{"compound": "(010)-oriented Cd3Se2Te surface", "space_group": "No. 44", "system": "film 19.8 angstroms in thickness", "method": "DFT-LDA", "ionization potential (IP) [eV]": 5.57}
{"compound": "CoTeO3", "space_group": "Pnma", "system": "(100) surface, 12.0 Å film", "method": "r2SCAN+rVV10", "remark": "not the ground state", "ionization potential (IP) [eV]": 6.12}
{"compound": "(0001)-oriented magnesium boronitride surface", "space_group": "No. 176", "system": "film 11.2 angstroms in thickness", "method": "r²SCAN", "ionization potential (IP) [eV]": 5.01}
{"compound": "PbAt2", "space_group": "R-3m", "system": "sheet, 2 layers", "method": "GGA-PBEsol", "ionization potential (IP) [eV]": 5.78}
{"compound": "(010)-oriented Sr2ZnNAs surface", "space_group": "No. 11", "system": "film 8.0 angstroms in thickness", "method": "N12-SX", "ionization potential (IP) [eV]": 3.64}
{"compound": "(010)-oriented PbSn2Te3 surface", "space_group": "No. 71", "system": "film 15.9 angstroms in thickness", "method": "HSE", "ionization potential (IP) [eV]": 4.40}
{"compound": "(110)-oriented La3AuS6 surface", "space_group": "No. 2", "system": "film 7.1 angstroms in thickness", "method": "EV93", "ionization potential (IP) [eV]": 5.01}
{"compound": "(100)-oriented Rb2TiCl4Br2 surface", "space_group": "No. 139", "system": "film 10.7 angstroms in thickness", "method": "HISS", "ionization potential (IP) [eV]": 8.03}
{"compound": "(010)-oriented MgVO3 surface", "space_group": "No. 63", "system": "film 10.1 angstroms in thickness", "method": "HSE12s", "ionization potential (IP) [eV]": 7.62}
{"compound": "FeTi2O5", "space_group": "Cmcm", "system": "(001) surface, 20.0 Å film", "method": "r²SCAN", "ionization potential (IP) [eV]": 3.73}
{"compound": "(100)-oriented CdHg2SeTe2 surface", "space_group": "No. 36", "system": "film 6.7 angstroms in thickness", "method": "r²SCAN", "ionization potential (IP) [eV]": 5.73}
{"compound": "ordered W0.5Mo0.5S2", "space_group": "No. 7", "system": "2D form, layer number N = 1", "method": "HSEsol", "ionization potential (IP) [eV]": 6.26}
{"compound": "(100)-oriented copper(II) tantalate surface", "space_group": "No. 2", "system": "film 7.3 angstroms in thickness", "method": "r²SCAN", "remark": "not the ground state", "ionization potential (IP) [eV]": 6.27}
{"compound": "(100)-oriented Sn2GeSiO8 surface", "space_group": "No. 44", "system": "film 9.7 angstroms in thickness", "method": "HSE", "ionization potential (IP) [eV]": 8.39}
{"compound": "(010)-oriented ytterbium dibromide surface", "space_group": "No. 58", "system": "film 6.8 angstroms in thickness", "method": "HSE", "remark": "4f levels left out", "ionization potential (IP) [eV]": 8.19}
{"compound": "(010)-oriented Cd2HgSe2Te surface", "space_group": "No. 8", "system": "film 4.4 angstroms in thickness", "method": "r²SCAN", "ionization potential (IP) [eV]": 5.71}